First-principles data

| crystal | symmetry | theory | remark | result |
|---|---|---|---|---|
| RbIF₆ | R-3 | r²SCAN | doubtful | hole effective mass (harmonic mean over directions) 6.175 m₀ |
| ordered Hg₀.₂₅Zn₀.₇₅S₀.₅Se₀.₅ | P3m1 | M11-L | - | hole effective mass (harmonic mean over directions) 0.412 m₀ |
| Cs₂KOI | P4/mmm | DFT-LDA | - | hole effective mass (harmonic mean over directions) 0.766 m₀; Voigt–Reuss–Hill shear modulus 13.13 GPa; Young's modulus E in the Hill approximation 33.42 GPa; ω_max(Γ) of the simulation cell 228.9 1/cm; polycrystalline Poisson's ratio ν (Hill average) 0.273; speed of sound (longitudinal, polycrystalline) 3.074 km s⁻¹ |
| LaYTa₂O₈ | P2 | r2SCAN+D3(BJ) | - | hole effective mass (harmonic mean over directions) 2.114 m₀ |
| B₂NP | Pmc2₁ | rSCAN | - | hole effective mass (harmonic mean over directions) 0.305 m₀ |
| CsScSTe | R3m | GGA-PBEsol | - | hole effective mass (harmonic mean over directions) 0.326 m₀; Voigt–Reuss–Hill shear modulus 24.22 GPa; Young's modulus E in the Hill approximation 60.59 GPa; elastic tensor component C11 70.60 GPa; elastic tensor component C12 21.14 GPa |
| ordered In₀.₇₅Ga₀.₂₅As₀.₂₅Sb₀.₇₅ | R3m | HISS | doubtful: the gap is so narrow that the bands may be inverted | hole effective mass (harmonic mean over directions) 0.071 m₀ |
| K₄AuCl₃ | Pm-3m | r²SCAN | - | hole effective mass (harmonic mean over directions) 3.492 m₀ |
| HfPtS₃Se | Cm | optB86b-vdW | doubtful: the gap is so narrow that the bands may be inverted | hole effective mass (harmonic mean over directions) 0.444 m₀ |
| MgCdSeS | Cc | r²SCAN | - | hole effective mass (harmonic mean over directions) 0.535 m₀; ω_max(Γ) of the simulation cell 344.2 1/cm |
| Cu₂C₄N₂H₄IBr | P1 | DFT-LDA | doubtful | hole effective mass (harmonic mean over directions) 1.146 m₀ |
| MgHe₂TiF₆ | Fm-3m | DFT-LDA | doubtful | hole effective mass (harmonic mean over directions) 2.892 m₀ |
| NaCd₂GaO₄ | I-42m | optB86b-vdW | - | hole effective mass (harmonic mean over directions) 0.598 m₀ |
| InPO₂S₂ | P1 | WC | - | hole effective mass (harmonic mean over directions) 1.128 m₀ |
| YNbO₄ | P2/c | r²SCAN | - | hole effective mass (harmonic mean over directions) 1.776 m₀; ω_max(Γ) of the simulation cell 804.9 1/cm |
| K₂MgGeSeS₃ | Cm | r²SCAN | - | hole effective mass (harmonic mean over directions) 0.943 m₀; ω_max(Γ) of the simulation cell 389.8 1/cm; mixing enthalpy with respect to I-42m K₂MgGeSe₄ and I-42m K₂MgGeS₄ 4.058 meV atom⁻¹ |